First-principles data

We ran r2SCAN+D3(BJ) on a S(Se)^{0} center (site 5 of 5) in Nb2W2S3Se5 [Pm, No. 6] (24-atom supercell) and found that its DOS within ~0.4 eV of EF is 0.397 states/eV per atom. We ran SOGGA on ZrPdAg [P4/nmm, No. 129] and found that its DOS within ~0.4 eV of EF is 0.615 states/eV per atom.